First-principles data

WC gives a neutral In-on-Zn antisite defect in ZnInScSe3 (space group Cmcm, #63) (36-atom host supercell) a calculated widest band gap in the vicinity of the Fermi level of 1.089 eV and a calculated HOMO-LUMO gap of 0.000 eV. DFT-HSE06 gives P substituting for O (site 1 of 3) in Sr2ZnO3 (space group Pnma) (1 in 24) a calculated widest band gap in the vicinity of the Fermi level of 1.854 eV, a calculated HOMO-LUMO gap of 1.274 eV, a total spin moment ms of the cell of 1 Bohr magnetons and a maximum site-projected spin moment of 0.398 Bohr magnetons.